Computed values

r²SCAN ΔSCF run on amorphous-phase In₂O₃, In atom (neighbours O at 2.11, 2.14, 2.20, 2.20 and 2.23 Å; H at 1.90 Å; nearest metal In at 3.11 Å; 1.9 Å from the defect) at interstitial H (charge -1; as H on metal; nearest metals In at 1.9 Å, In at 2.0 Å, In at 2.8 Å, In at 2.8 Å and In at 3.3 Å) (remark: not checked against measurements; a learned potential made the glass; usually not the lowest form at this charge; without the cell's charged background, about 0.2 eV higher per unit of positive charge) finished: ΔE_B(In 3d) with respect to the pristine-film In average = -0.38 eV
HSE06-D3(BJ)//r²SCAN+rVV10 run on amorphous HfO₂ with 6.7 OH/nm², methanesulfonic acid adsorbed, 1.19 nm² supercell (remark: not checked against measurements; one patch of a glass that a learned potential made) finished: energy change on adsorption of the intact molecule (negative if bound) = -1.32 eV
r²SCAN ΔSCF on r²SCAN+rVV10 geometries run on pristine AlN (101̄0) facet, F atom (bonded to Al of the surface) of reacted SiF4 (split into F3Si (on Al and N) and F (on Al)), adsorbed at a surface density of 1.08 × 10¹⁴ per cm² (remark: its lab check passed, but had no case like this; other products may be lower) finished: F 1s BE (vs. E_vac of the adsorbate-free surface, one-point calibration to experiment) = 689.99 eV
HSE06 (relaxed in HSE06) run on F on O's site in amorphous Ga-Zn oxide (Ga:Zn = 1:5), at an O site originally bonded to Ga at 1.82 Å, Zn at 1.94 Å, Zn at 2.07 Å, Zn at 2.11 Å (remark: a learned potential made the glass; not checked against measurements; one site in one model) finished: reaction energy for filling the oxygen vacancy with ½F₂ (charge state 0 → +1, Fermi level at the CBM, negative if favorable) = -3.79 eV, reaction energy for filling the oxygen vacancy with ½F₂ (charge state +2 → +1, Fermi level at the CBM, negative if favorable) = -4.68 eV
HISS + one-dimensional multiphonon theory with HSE06 coupling run on wurtzite GaN [P6₃mc], N_Ga defect, M_tot = 0 μ_B at q = 0, M_tot = 1 μ_B at q = -1, metastable state at q = 0 (remark: from an extrapolated curve; other routes probably dominate; depends on where the coupling is taken; such values missed their lab check badly, and real capture can be far faster) finished: σ_p (direct multiphonon, 300 K, q = -1) = 1.3e-18 cm²
HSE06 on r²SCAN geometries run on a-InGaZnO₄ at a low density of 5.24 g/cm³, O atom (bonded to 1 In, 2 Ga and 1 Zn at 1.90 to 2.27 Å), defect-free quenched configuration #6 (remark: such values missed their lab check; a learned potential made the glass) finished: ¹⁷O QCC (C_Q) = -3.44 MHz
r2SCAN run on a-InGaZnO (In:Ga:Zn = 2:2:1), O atom (bonded to 2 In, 1 Ga and 1 Zn at 1.88 to 2.33 Å), defect-free quenched configuration #3 (remark: such values missed their lab check; a learned potential made the glass; the sign means little, as η is near 1) finished: ¹⁷O QCC (C_Q) = 1.93 MHz, EFG tensor asymmetry = 0.96
HSE06 on r²SCAN geometries run on non-crystalline In-Zn oxide of metal composition In:Zn = 2:1, O atom (bonded to 2 In and 2 Zn; 2.48 Å from the defect) at an O vacancy holding two H (charge 0; as two H on metals; the missing O was bonded to 4 In; nearest metals In at 2.1 Å, In at 2.2 Å, In at 2.7 Å, In at 3.0 Å and In at 3.5 Å) (remark: such values missed their lab check; a learned potential made the glass; the structure isn't a minimum in HSE06) finished: ¹⁷O QCC (C_Q) = -2.95 MHz